Calculated properties

structurally rearranged amorphous Si3N4 surface bearing NH2 and NH groups, one impact of a neutral 25 eV H atom, incident along the normal, aimed at a point 0.1 Å from the highest Si atom, on a line that passes 0.60 Å from H 0.7 Å above the top and 0.66 Å from N at the top, slab at 0 K | r²SCAN molecular dynamics (remark: one trajectory, not a mean; a learned potential made the glass) | maximum depth d_max of H below the topmost host atom (negative above it) 2.14 Å | projectile–H distance of closest approach 0.67 Å | projectile–N distance of closest approach 0.81 Å | projectile–Si distance of closest approach 0.77 Å | maximum Si recoil energy in the slab 1.62 eV | maximum N recoil energy in the slab 0.93 eV